HSE06 + spin-orbit coupling predicts that hole carriers in Bi₂Ba₃O₈ (#166) has a maximum power factor per unit relaxation time (PF/τ) at room temperature of 7.8 ×10¹⁰ W/(m K² s), a maximum power factor per unit relaxation time (PF/τ) at 600 K of 20 ×10¹⁰ W/(m K² s) and a maximum power factor per unit relaxation time (PF/τ) at 900 K of 26 ×10¹⁰ W/(m K² s).
HSE06 + spin-orbit coupling gives negative charge carriers (e⁻) in Bi₄GeS₇ (#8) a maximum power factor per unit relaxation time (PF/τ) for Seebeck magnitudes ≥ 100 μV/K at 900 K of 11 ×10¹⁰ W/(m K² s).
r2SCAN + spin-orbit coupling gives negative charge carriers (e⁻) in Sn₄GeTe₄Se (#160) (remark: The undoped crystal's own electrons and holes change the coefficient by 10 μV/K or more up to 10¹⁸ per cm³ at 300 K, up to 10¹⁹ at 600 K and up to 10²⁰ at 900 K, and the second set's often at heavier doping and lower temperature too. Those values hang on the gap, and on giving electrons and holes the same relaxation time. r2SCAN usually makes a gap too narrow. HSE06 gives these bands a gap of 0.17 eV) a maximum power factor per unit relaxation time (PF/τ) for Seebeck magnitudes ≥ 100 μV/K at room temperature of 13 ×10¹⁰ W/(m K² s) and a maximum power factor per unit relaxation time (PF/τ) for Seebeck magnitudes ≥ 100 μV/K at 600 K of 60 ×10¹⁰ W/(m K² s).
r2SCAN + spin-orbit coupling gives negative charge carriers (e⁻) in Ca₂BO₃Cl (#14) a maximum power factor per unit relaxation time (PF/τ) at room temperature of 3.4 ×10¹⁰ W/(m K² s).
HSE06 + spin-orbit coupling gives hole carriers in ZnNaAs (#129) a maximum power factor per unit relaxation time (PF/τ) for Seebeck magnitudes ≥ 100 μV/K at room temperature of 17 ×10¹⁰ W/(m K² s).
HSE06 + spin-orbit coupling predicts that negative charge carriers (e⁻) in Zn₂Ba₂Sb₂O (#194) has a maximum power factor per unit relaxation time (PF/τ) at room temperature of 12 ×10¹⁰ W/(m K² s), a maximum power factor per unit relaxation time (PF/τ) at 600 K of 31 ×10¹⁰ W/(m K² s) and a maximum power factor per unit relaxation time (PF/τ) at 900 K of 55 ×10¹⁰ W/(m K² s).
HSE06 + spin-orbit coupling predicts that electrons in ZnGeAs2 (P-4m2) has a maximum power factor per unit relaxation time (PF/τ) at room temperature of 3.6 ×10¹⁰ W/(m K² s), a maximum power factor per unit relaxation time (PF/τ) at 600 K of 11 ×10¹⁰ W/(m K² s) and a maximum power factor per unit relaxation time (PF/τ) at 900 K of 23 ×10¹⁰ W/(m K² s).
HSE06 + spin-orbit coupling gives holes in CdIn4P4Se (R3m) a maximum power factor per unit relaxation time (PF/τ) at 900 K of 35 ×10¹⁰ W/(m K² s).